First-principles data

* CaSiP2 (#92): DFT-r2SCAN volume 21.1 A^3/atom
* Sc2TaC3 (#164): DFT-r2SCAN volume 12.0 A^3/atom
* ordered KMo3Se1.5S1.5 (#174): r2SCAN+rVV10 volume 21.7 A^3/atom
* CuGePSe (#29): DFT-r2SCAN volume 20.3 A^3/atom
* TaZnGa2 (#119): DFT-r2SCAN volume 15.5 A^3/atom
* KY2Bi20Cu12O24Se10 (#25): r2SCAN+rVV10 volume 17.6 A^3/atom
* OsIrAl3 (#107): DFT-r2SCAN volume 13.7 A^3/atom
* Cs2CuAsSe4 (#82): DFT-HSE06 volume 32.5 A^3/atom